hybrid DFT (HSE06) run on V_O + H near the interface of a-Al2O3 on a-InGaZnO4, z = 6.4 Å into amorphous InGaZnO4, with z = 0 at interface 1 (remark: one site in one model; shallow levels aren't counted; the passivant doesn't stay bonded at the defect; includes a wider rearrangement of the stack) finished: charge state stable throughout the band gap of amorphous InGaZnO4 = 3 e
hybrid DFT (HSE06) run on Al_Ga point defect close to the interface of amorphous HfO2 on amorphous InGaZnO4, z = 6.4 Å into amorphous InGaZnO4, with z = 0 at interface 1 (remark: one site in one model; shallow levels aren't counted) finished: charge state stable throughout the band gap of amorphous InGaZnO4 = 0.00 e